Calculated properties

Compound	System	Theory	Remark	Result
hydroxylated (101) surface of α-cristobalite SiO2, 4.9 OH nm⁻², all single silanols	reaction O-SiHCl2* + H2O → O-SiHCl(OH)* + HCl (co-reactant's ligand exchange; following O-H* + SiHCl3 → O-SiHCl2* + HCl; the grafted Si is bonded to one O of the surface), in-plane supercell area 1.63 nm²	ωB97M-V//r²SCAN+rVV10 with a CCSD(T) cluster correction	r2SCAN+rVV10 missed its lab check on barriers; the saddle covers only part of the step	surface reaction barrier from the adsorbed reactant, E_act 0.50 eV; transition state energy with respect to the isolated reactants -0.09 eV; activation energy of the reverse reaction starting from the adsorbed products 0.58 eV
Si(100) 2×1 with both atoms of every dimer bearing one F	etch step F2(g) → F (on a further Si and a further Si) + F (on a further Si), with the surface's Si-Si parted (the first reaction of F2 near the Si-Si back bond of (*Si)SiF3; once the site has reacted with 2 F2; Ge in place of one of the site's Si neighbours), 1.18 nm² slab cell	RPBE//r²SCAN+rVV10	r2SCAN+rVV10 missed its lab check on barriers; another bond may react more easily; the saddle may be that of another motion	forward activation barrier starting from the adsorbed reactant 0.18 eV; TS energy relative to separated reactants 0.30 eV; overall activation energy, taken as the largest climb from any state to a later one 0.30 eV
chlorine-terminated Si(001)-2×1 surface, in-plane strain −3.0% (positive = tensile)	reaction Ge (second layer) + Si (top layer) → Ge (top layer) + Si (second layer) (direct exchange between the top two layers; the two bonded atoms swap places directly, with no adatom or vacancy to help), in-plane supercell area 2.22 nm²	HSE06-D3(BJ)//r²SCAN+rVV10	not checked against measurements; a structure isn't fully relaxed	energy barrier 3.41 eV; backward reaction barrier 3.08 eV; overall reaction barrier, maximum energy rise from any state to a subsequent state 3.46 eV
clean (-111)-oriented slab of monoclinic HfO2	etch step Cl2(g) → Cl (on 1 Hf and 1 O) + Cl (on 1 Hf) (Cl2 breaking its Cl-Cl bond), 1.31 nm² slab cell	r²SCAN+rVV10	not checked against measurements; a higher saddle may lie on the way; the saddle covers only a later part of the step	forward activation barrier starting from the adsorbed reactant 0.16 eV; TS energy relative to separated reactants -0.61 eV
NH2/NH-terminated β-Si3N4(0001) (6.0 NH2 nm⁻², 6.0 NH nm⁻²)	reaction N-Hf(NH2)2(NEtMe)* + NH3 → N-Hf(NH2)3* + HNEtMe (co-reactant's ligand exchange; following N-H* + Hf(NEtMe)4 → N-Hf(NEtMe)3* + HNEtMe and then N-Hf(NEtMe)3* + NH3 → N-Hf(NH2)(NEtMe)2* + HNEtMe and then N-Hf(NH2)(NEtMe)2* + NH3 → N-Hf(NH2)2(NEtMe)* + HNEtMe; the grafted Hf is bonded to one NH and one NH2 of the surface), in-plane supercell area 1.50 nm²	r²SCAN+rVV10	this method missed its lab check on barriers	surface reaction barrier from the adsorbed reactant, E_act 0.82 eV; transition state energy with respect to the isolated reactants 0.23 eV; activation energy of the reverse reaction starting from the adsorbed products 0.40 eV; overall energy barrier including desorption (largest rise from any state to a later one) 0.87 eV
otherwise H-terminated Ge(110)	reaction H2S(g) → SH* + H* (dissociative adsorption) at two bonded surface atoms (bare Ge and bare Ge), in-plane supercell area 1.36 nm²	HSE06-D3(BJ)//r²SCAN+rVV10 with a ωB97M-V cluster correction	r2SCAN+rVV10 missed its lab check on barriers	surface reaction barrier from the adsorbed reactant, E_act 0.72 eV; transition state energy with respect to the isolated reactants -0.05 eV; backward reaction barrier 1.88 eV